DFT results

formula & space group & system & theory & result \\
\hline
Pb4SnTe5 & R-3m & -2% biaxial strain in the (0001) plane & MACE-MPA-0 (machine-learned potential) & energy relative to the unstrained cell 4.650 meV/atom; mean in-plane stress, positive in tension -1.077 GPa \\
Ir1 S1 Sn1 & P2$_1$/c & - & SevenNet-0+D3(BJ) (machine-learned potential) & energy of formation -0.56 eV/atom \\